Simulation summary

## hexagonal dinickel germanide in P6₃/mmc, +1% uniaxial strain along [0001]
DFT (PBEsol) results
N(E) within ~0.2 eV of EF: 0.607 states/eV per atom
energy relative to the unstrained structure: 0.876 meV per atom
uniaxial normal stress (compression negative): 2.584 GPa

## tetragonal PbCdSSe in P4/mmm
DFT-LDA results
N(E) within ~0.2 eV of EF: 0.168 states/eV per atom
mean magnitude of the group velocity on the Fermi surface: 6.498 10⁵ m/s

## orthorhombic MoCTe in Cmc2₁
DFT-LDA results
N(E) within ~0.2 eV of EF: 0.529 states/eV per atom

## hexagonal rhenium ditelluride in P6₃/mmc
r2SCAN meta-GGA results
N(E) within ~0.2 eV of EF: 0.806 states/eV per atom

## MnAs in Pnma, -0.5% biaxial strain in the (001) plane
DFT (PBEsol) results
N(E) within ~0.2 eV of EF: 0.542 states/eV per atom
spin polarisation of the electronic states near the Fermi level: -39.59 %
highest spin magnetic moment among all atomic sites: 1.651 μB
energy relative to the unstrained structure: 0.481 meV per atom
mean in-plane stress (negative in compression): -1.316 GPa
observed: unstrained MnAs (NiAs type, P63/mmc): ordered moment 3.4 μB (for Mn)

## monoclinic SnSi₃Ge₄ in Cm, +1.5% biaxial strain in the (100) plane
DFT (PBEsol) results
N(E) within ~0.2 eV of EF: 0.051 states/eV per atom
energy relative to the unstrained structure: 5.051 meV per atom
mean in-plane stress (negative in compression): 2.362 GPa

## rhombohedral Li₄Cu₂AgAl in R3̄m
rev-vdW-DF2 results
N(E) within ~0.2 eV of EF: 0.353 states/eV per atom

## rhombohedral Hf₂NbTi₂C₅ in R3m, -0.75% biaxial strain in the (0001) plane
DFT (PBE) results
N(E) within ~0.2 eV of EF: 0.233 states/eV per atom
energy relative to the unstrained structure: 2.301 meV per atom
mean in-plane stress (negative in compression): -4.262 GPa

## rutile-type ruthenium(IV) oxide, +2.4% biaxial strain in the (001) plane
DFT (PBE) results
N(E) within ~0.2 eV of EF: 0.702 states/eV per atom

## tetragonal MgCdGe in I4̄m2
r2SCAN meta-GGA results
N(E) within ~0.2 eV of EF: 0.437 states/eV per atom
mean magnitude of the group velocity on the Fermi surface: 8.405 10⁵ m/s

## trigonal Ga₃NPAs in P3m1
DFT (PBEsol) results
N(E) within ~0.2 eV of EF: 0.089 states/eV per atom

## rhombohedral PbZnTe₂ in R3̄m
RPBE results
N(E) within ~0.2 eV of EF: 0.143 states/eV per atom